DFT results

When tetragonal MoSi2 (moly disilicide) (space group I4/mmm, #139) (C11b-type, [001] tensile loading, transverse and shear stresses relaxed) is calculated with GGA-PBEsol, the σ_true at 1% tensile strain is 4.70 GPa, the σ_true at 2.5% tensile strain is 11.0 GPa, the σ_true at 5% tensile strain is 19.6 GPa and the σ_true at 7.5% tensile strain is 25.8 GPa.
We ran RPBE on cubic Mo (molybdenum) (space group Im-3m, #229) (tensile axis ∥ [111], all other σ_ij = 0) and found that its σ_true at 1% tensile strain is 2.45 GPa, its σ_true at 2.5% tensile strain is 5.85 GPa, its σ_true at 5% tensile strain is 10.7 GPa, its σ_true at 7.5% tensile strain is 14.9 GPa, its σ_true at 10% tensile strain is 18.3 GPa and its σ_true at 12.5% tensile strain is 20.8 GPa.